First-principles data

intermetallic TiFe<sub>2</sub>Al (#123) / GGA-PBEsol / mean atomic volume 12 A^3/atom
GaAuCu<sub>2</sub>Se<sub>2</sub>S<sub>2</sub> (#42), 1:1 superlattice / PBEsol+DMFT / maximum dynamically screened moment of a d shell in the paramagnetic state 0.015 Bohr magnetons / instantaneous d-shell moment (maximum over sites) 0.391 Bohr magnetons / QP mass enhancement 1.005
intermetallic NbWGa (#107) / PET-OMat-S (machine-learned potential) / mean atomic volume 17 A^3/atom
cesium palladium bismuth antimonide Cs<sub>2</sub>PdBiSb (#38), 1:1 superlattice / AM05 / calculated band gap E<sub>g</sub> 0.6 eV
WC-type TaC (P-6m2) / HSE / near-Fermi-level density of states (DOS, window half-width ≈ 0.4 eV) 0.608 states/eV per atom
CsAuSe (Cmcm) / r²SCAN / electron band mass 0.37 m_e
HfTaW2Si2 (Fmm2) / r²SCAN / E<sub>form</sub> -0.4 eV atom⁻¹
TaSbRh<sub>6</sub> (#123), 2:2 superlattice / GGA-PBEsol / near-Fermi-level density of states (DOS, window half-width ≈ 0.4 eV) 0.668 states/eV per atom
intermetallic Be<sub>4</sub>CoAl (#216) / M08-SO / calculated band gap E<sub>g</sub> 2.3 eV
ordered Ba<sub>0.5</sub>Ca<sub>0.5</sub>CuAs<sub>0.5</sub>Sb<sub>0.5</sub> (#25), 2:2 superlattice / r²SCAN / E<sub>form</sub> -0.8 eV atom⁻¹
ordered AgIn<sub>0.5</sub>Ga<sub>0.5</sub>O<sub>2</sub> (#10), 1:1 superlattice / r2SCAN+D4 / hole effective mass m<sub>h</sub>* harmonically averaged over directions 0.738 m_e
niobium tungsten boride NbWB<sub>4</sub> (#160), 1:1 superlattice / rSCAN (remark: doubtful: it includes the strain energy of another functional's geometry) / E<sub>form</sub> -0.5 eV atom⁻¹
gallium bismuth sulfide GaBiS (#12) / rSCAN / calculated band gap E<sub>g</sub> 0.4 eV
YLaAs<sub>2</sub>Te<sub>2</sub> (#26), 1:1 superlattice / r²SCAN / E<sub>form</sub> -1.4 eV atom⁻¹
intermetallic PdRu (#187), 1:1 superlattice / HSE / calculated band gap E<sub>g</sub> 0.0 eV
wurtzite ZnO (P63mc) / GGA-PBEsol / stiffness matrix element C44 36.10 GPa / Poisson's ratio from the Hill-averaged bulk and shear moduli 0.372 / speed of sound (longitudinal, polycrystalline) 5.886 km s⁻¹ / aggregate shear-wave velocity V<sub>S</sub> 2.654 km s⁻¹ / Θ<sub>D</sub> (elastic) 391.6 K [measured: C44 = 42.3 GPa (single crystal), Poisson's ratio = 0.34, longitudinal speed of sound = 6350 m/s, transverse speed of sound = 2945 m/s (single crystal, thickness shear mode), Debye temperature = 416 K (wurtzite, extrapolated to 0 K)]
Ga2SeS (P63mc) / rev-vdW-DF2 / calculated band gap E<sub>g</sub> 1.1 eV
intermetallic Ir<sub>2</sub>Pb<sub>3</sub> (#164) / GGA-PBEsol / stiffness matrix element C33 120.6 GPa / stiffness matrix element C44 45.72 GPa / maximum zone-centre vibrational frequency of the computational cell 125.0 cm^-1 / Poisson's ratio from the Hill-averaged bulk and shear moduli 0.399 / speed of sound (longitudinal, polycrystalline) 3.120 km s⁻¹ / aggregate shear-wave velocity V<sub>S</sub> 1.277 km s⁻¹
USbSe (#129) / r²SCAN / near-Fermi-level density of states (DOS, window half-width ≈ 0.4 eV) 0.815 states/eV per atom / spin polarization P close to the Fermi level 81.50 % / largest single-site spin moment (m<sub>max</sub>) 2.596 Bohr magnetons [measured: ordered moment = 1.5 μB (ZrSiS type, for U)]
chromium titanium selenide Cr<sub>2</sub>TiSe<sub>4</sub> (#12) / HSE / largest single-site spin moment (m<sub>max</sub>) 3.390 Bohr magnetons
sodium strontium antimonide NaSrSb (#216) / GW (G0W0@r2SCAN) / calculated band gap E<sub>g</sub> 2.6 eV
Cs2BiSbS4 (P3m1), 3 + 3 superlattice / HSE / electron band mass 0.28 m_e
calcium tin selenide CaSn<sub>2</sub>Se<sub>3</sub> (#164) / r²SCAN / electron band mass 0.19 m_e
barium calcium sulfide Ba<sub>3</sub>Ca<sub>3</sub>S<sub>5</sub> (#8), 1:1 superlattice / SCAN+rVV10 / near-Fermi-level density of states (DOS, window half-width ≈ 0.4 eV) 0.335 states/eV per atom